## wurtzite GaN with Sr on 8.33% of the cation sites and Sn on 8.33% of the cation sites, stress-free, one quasi-random Ga40Sr4Sn4N48 cell
DFT (LDA) results
remark: the same calculation in r2SCAN+rVV10 missed its lab check
high-frequency dielectric constant perpendicular to the c axis: 6.25
optical dielectric constant along the c-axis: 6.43

## wurtzite GaN with Sr on 8.33% of the cation sites and Hf on 8.33% of the cation sites, stress-free, one quasi-random Ga40Sr4Hf4N48 cell
DFT-HSE06 results
remark: the same calculation in r2SCAN+rVV10 missed its lab check
high-frequency dielectric constant perpendicular to the c axis: 5.37
optical dielectric constant along the c-axis: 5.53

## GaN (wurtzite), Ca content 16.7% and Zr content 16.7% of cation sites, (0001) film at -2% biaxial strain, one quasi-random Ga32Ca8Zr8N48 cell
DFT (LDA) results
remark: the same calculation in r2SCAN+rVV10 missed its lab check
high-frequency dielectric constant perpendicular to the c axis: 6.39
optical dielectric constant along the c-axis: 6.57